Computed values

formula  symmetry  system  theory  remark  result
pristine Si(001)(2×1)  -  band of the umbrella of SiH3 bonded to Ge (one mode per cell) at the reacting site after the step SiH4(g) → SiH3* + H* (at neighbouring atoms of two dimers in one row (bare Ge and bare Ge)), cell covering 2.4 square nanometres  PBEsol  the product may have lower forms  harmonic vibrational wavenumber ν̃ 798 cm-1
gaseous RuI(CO)  -  name: carbonyliodoruthenium  ωB97M-V without VV10//ωB97X-D3(BJ)  not checked against measurements; a ground state's spin is unsure  average static electronic dipole polarizability 14.1 Å^3
monoclinic InGaZnO4 (indium gallium zinc oxide)  #10  vacancy on the O sublattice neighboring Al substituting for Zn, no cation disorder, O site with first shell of 3 In + 1 Zn at mean distance 2.12 Å, net spin moment 0 μB in charge state +3 and 1 μB in charge state +2  r2SCAN  one charge is never the lowest (negative U); the pair isn't bound at some charges; such energies were too low in their lab check  optical ionization energy (vertical) for electron detrapping from charge +2 1.18 eV; vertical luminescence energy for valence-band hole capture, initial defect charge +2 0.61 eV
hydroxylated low-quartz SiO2(0001) with 9.7 geminal Si-OH per nm²  -  etch step (*O)2SiF(OH) + HF(g) + H2O(g) → (*O)SiF2(OH) + *OH + H2O(g) (HF breaking the Si-O back bond, with H2O as the proton's relay), simulation cell with a 1.44 nm² cross-section parallel to the surface  ωB97M-V//r²SCAN+rVV10 with a CCSD(T) cluster correction  r2SCAN+rVV10 missed its lab check on barriers; a higher saddle may lie on the way; the saddle covers only a later part of the step; the saddle covers only part of the step  backward barrier from the adsorbed product state 0.74 eV